pristine (101) facet of anatase TiO<sub>2</sub>, surface Ti atom (bonded to 5 O, and to S of the adsorbate; 0.7 Å below the adsorbate-free surface's top heavy atom) beside intact adsorbed EtSH, at a coverage of 0.86/nm²
functional: HSE06 ΔSCF on r2SCAN+rVV10 geometries
remark: its lab check passed, but had no case like this; its calibration, in a metal, may not carry over; less sure for a transition metal in a compound
E<sub>B</sub>(Ti 2p3/2) (adsorbate-free surface E<sub>vac</sub> = 0, calibrated to one experimental line): 463.52 eV

bare C54-TiSi2(001), surface Ti atom (bonded to 8 Si, and to F of the adsorbate; 0.1 Å above the adsorbate-free surface's top heavy atom) beside reacted SiMe3F (split into C3H9Si (on Si and Ti) and F (on Ti)), coverage 0.64 per nm²
functional: PBEsol ΔSCF on r2SCAN+rVV10 geometries
remark: its lab check passed, but had no case like this; the thin slab distorts; the surface is metastable, as it has a lower form; its calibration, in a metal, may not carry over; other products may be lower
Ti 2p3/2 core-level binding energy (CLBE, Fermi-level reference, aligned to one measured peak): 454.44 eV

clean TiN(100), surface Ti atom (bonded to 5 N, and to O of the adsorbate; 0.1 Å below the adsorbate-free surface's top heavy atom; one of 3 alike) beside intact adsorbed Si(nPr)(OMe)3, at a coverage of 0.56/nm²
functional: r2SCAN ΔSCF on r2SCAN+rVV10 geometries
remark: its lab check passed, but had no case like this; its calibration, in a metal, may not carry over
Ti 2p3/2 core-level binding energy (CLBE, Fermi-level reference, aligned to one measured peak): 454.90 eV

bare (0001)-oriented titanium surface, surface Ti atom (bonded to 12 Ti, and to W of the adsorbate; 0.6 Å below the adsorbate-free surface's top heavy atom) beside the adsorbed product of the step WCl5 → WCl4* + Cl*, at a coverage of 0.84/nm²
functional: PBEsol ΔSCF on r2SCAN+rVV10 geometries
remark: its lab check passed, but had no case like this; the product may have lower forms
Ti 2p3/2 core-level binding energy (CLBE, Fermi-level reference, aligned to one measured peak): 453.09 eV
Ti 2p3/2 core-level shift with respect to the substrate line: -0.64 eV